DFT results

tetragonal Ga2Rh3Nb (P4/nmm)
functional: DFT-r2SCAN
ΔE_f: -0.70 eV atom⁻¹

hexagonal Co3Ta (P63/mmc)
functional: DFT-r2SCAN
ΔE_f: -0.08 eV atom⁻¹